## monoclinic Mn3Cd2O8 (C2/m, monoclinic), T/K = 600
r²SCAN+U results
phonon frequency below which 50% of the heat is carried for a grain size of 100 nm: 81 cm^-1
phonon frequency below which 90% of the heat is carried for a grain size of 100 nm: 357 cm^-1

## YAlSe3 (Cmc21), at 300 K
r²SCAN+rVV10 results
phonon frequency below which 50% of the heat is carried for a grain size of 100 nm: 50 cm^-1
phonon frequency below which 90% of the heat is carried for a grain size of 100 nm: 130 cm^-1

## diaspore (AlO2H), T/K = 300
r²SCAN results
phonon frequency below which 50% of the heat is carried for a grain size of 100 nm: 224 cm^-1
phonon frequency below which 90% of the heat is carried for a grain size of 100 nm: 427 cm^-1

## monoclinic GeP, T/K = 600
r²SCAN+rVV10 results
phonon frequency below which 50% of the heat is carried for a grain size of 100 nm: 87 cm^-1
phonon frequency below which 90% of the heat is carried for a grain size of 100 nm: 150 cm^-1